DFT results

With HSEsol+SOC, we obtain for NbW2Mo [Fm-3m] an electronic DOS in a window of about ±0.2 eV centered on the Fermi energy of 0.327 states/eV per atom and a Fermi-surface average of v_F of 8.582 10⁵ m/s.
Calculations on Eu2RuH6 [Fm-3m] with SevenNet-0 (machine-learned potential) yield a mean atomic volume of 11.7 Å3/atom.
With PBEsol, we obtain for a neutral Ga-on-Ba antisite in BaAu3Ga2 [P6/mmm] (36-atom cell) an electronic DOS in a window of about ±0.4 eV centered on the Fermi energy of 0.395 states/eV per atom.
With r2SCAN, we obtain for a (11-20) slab of IrAg2CuAl4 [P3m1] (thickness t = 6.3 Å) (remark: doubtful: the cells may differ in a second way, such as a distortion that only some of them made, so their differences needn't come from the stated change) an electronic DOS in a window of about ±0.2 eV centered on the Fermi energy of 0.436 states/eV per atom.
Calculations on the V_Y^× defect in YRu2GeP [I4mm] (25 atoms per supercell) with HSE12 yield an electronic DOS in a window of about ±0.4 eV centered on the Fermi energy of 0.289 states/eV per atom.
With PBEsol, we obtain for the V_Ta^× defect in TaW6Al [P4/mmm] (32 atoms per supercell) an electronic DOS in a window of about ±0.4 eV centered on the Fermi energy of 0.738 states/eV per atom.
With SOGGA, we obtain for the O_i^× defect in La2Ir4CuSi3 [P-4m2] (30-atom supercell, elemental reference states) (remark: doubtful: it includes the strain energy of another functional's geometry) a defect formation energy of -2.21 eV.
Calculations on the Zn_Al defect (site 2 of 3) in InGaAl3N5 [Cm] (substitution level 1/9) with HSE06 yield a calculated widest DOS gap near the Fermi level E_F of 3.004 eV and a calculated E_gap (HOMO-LUMO) of 0.000 eV.
Calculations on the (10-10) surface of V3W3Ge2 [R32] (7.9 Å film) with HSE06 yield a work function Φ of 4.27 eV.
Calculations on VCr5W2 [C2] with r2SCAN yield a mean atomic volume of 12.7 Å3/atom.
Calculations on the Ag_Ni defect (site 3 of 5) in Pt3Ni5 [R3m] (dopant: Ag, 5%) with r2SCAN yield an electronic DOS in a window of about ±0.4 eV centered on the Fermi energy of 0.865 states/eV per atom, a spin polarisation of the electronic states near the Fermi level of -61.00 % and a largest single-site spin moment (m_max) of 1.071 μ_B.
Calculations on a 2D sheet of PtS2 [P63mc] (number of layers: 2) with MS2 (remark: doubtful) yield an ionization energy of 6.10 eV.
Calculations on Ti4N [Cmmm] with r2SCAN yield an electronic DOS in a window of about ±0.4 eV centered on the Fermi energy of 0.752 states/eV per atom.
With HSE06, we obtain for the (100) surface of MgIrZn2 [I4/mmm] (7.6 Å film) (remark: doubtful) an electronic DOS in a window of about ±0.2 eV centered on the Fermi energy of 0.426 states/eV per atom.
Calculations on the (100) surface of InGaSSe [Pmn21] (11.7 Å film) with HSEsol yield a calculated min. direct gap of 2.027 eV.
With PET-OMat-S (machine-learned potential), we obtain for Ta5Mo [P4/mmm] a Voigt–Reuss–Hill shear modulus of 42.34 GPa, a Hill Young's modulus E_H of 118.5 GPa, a c11 of 263.5 GPa, a c12 of 168.1 GPa, a c13 of 162.1 GPa and a c33 of 255.2 GPa.